revTPSS gives Cu₄CdCaO₆ in Pmm2, no. 25 (+1% biaxial strain parallel to (001), zero out-of-plane strain) a theoretical electronic band gap of 0.0 eV.

r²SCAN predicts that Co₂MnB₄ in Immm, no. 71 (90° spiral magnetic order) has a theoretical electronic band gap of 0.0 eV.

mBEEF predicts that W₃TiHf₂C₂ in P3m1, no. 156 has a theoretical electronic band gap of 0.0 eV.

HISS predicts that Zn₂PdAgTi₈ in I4/mmm, no. 139 (+1% [001] uniaxial strain, lateral dimensions fixed) has a theoretical electronic band gap of 0.0 eV.

revTPSS gives SiC in P3m1 (-1% biaxial strain in the (11-20) plane) a theoretical electronic band gap of 1.5 eV. In the lab, unstrained SiC (6H) shows a band gap of 3.02 eV (below 5 K).

M06-SX predicts that Nb₃TiSi₂Sn₂ in P-6m2, no. 187 has a theoretical electronic band gap of 0.0 eV.

r²SCAN gives Cr₅B₃ in I4/mcm, no. 140 (+1.5% biaxial strain parallel to (001), zero out-of-plane strain) a theoretical electronic band gap of 0.0 eV. In experiments on unstrained Cr5B3 (I4/mcm), the band gap is 0 eV (metallic, no gap).

GGA-PBEsol predicts that V₆TeSe in P3, no. 143 (at 12 GPa) has a theoretical electronic band gap of 0.0 eV.

HSE06 predicts that FeCo6Ga3 in P21/m (+1.5% uniaxial strain along [100]) has a theoretical electronic band gap of 0.0 eV.

vdW-DF-cx gives PtN₂O₂ in R-3m, no. 166 (+2.4% axial strain in the [1-100] direction) a theoretical electronic band gap of 1.4 eV.

GLLB-SC predicts that HgPtF₆ in R-3, no. 148 has a theoretical electronic band gap of 3.3 eV.

GGA-PBEsol gives HgZnPd₁₂Fe₂ in I4/mmm, no. 139 (FM spin arrangement) a theoretical electronic band gap of 0.0 eV.

r²SCAN predicts that Rb₂SiH₆ in Fm-3m, no. 225 has a theoretical electronic band gap of 2.6 eV.

MS0 predicts that CoCu₂Pb₂O₂S₂ in I4/mmm, no. 139 has a theoretical electronic band gap of 0.0 eV.

LDA gives NbTiSi₄ in F222, no. 22 a theoretical electronic band gap of 0.0 eV.

OFR2 gives Na2AgRhCl6 in Fm-3m a theoretical electronic band gap of 0.8 eV.

HSE06 predicts that Au₂BaO₂ in I4₁/amd, no. 141 has a theoretical electronic band gap of 2.7 eV.

GGA-PBEsol predicts that CrLaO₄ in I4₁/a, no. 88 (alternating spin-up and spin-down (001) planes) has a theoretical electronic band gap of 0.0 eV.

optB88-vdW gives Ca₃SrO₁₂ in C2, no. 5 a theoretical electronic band gap of 2.4 eV.

GW (G0W0 from r2SCAN) gives SiSe₂ in P-3m1, no. 164 a theoretical electronic band gap of 1.2 eV. As measured, SiSe2 (phase not stated) has a band gap of 2.4 eV.

PBE0 predicts that Au₂CaGeS₂Se₂ in C2, no. 5 (-2.4% (100) biaxial strain) has a theoretical electronic band gap of 2.7 eV.

HISS+SOC predicts that Ga₂Ti₆Se in Fm-3m, no. 225 (remark: doubtful: the gap is so narrow that the bands may be crossed or inverted) has a theoretical electronic band gap of 0.0 eV.

LDA gives Ti₃YN₄ in P6₃/mmc, no. 194 a theoretical electronic band gap of 0.0 eV.

GGA-PBEsol gives Mo2AlN in P63/mmc (+2% biaxial strain in the (11-20) plane) a theoretical electronic band gap of 0.0 eV.